DFT results

Compound & Symmetry & System & Method & Interatomic distance d_C–C from the defect C, averaged over 3 adjacent C atoms [Å] \\
\hline
4H-SiC & P63mc & C on Si's site next to S on C's site, 4H polytype, charge +1, Cs symmetry & RPBE at r²SCAN's lattice & 1.572 \\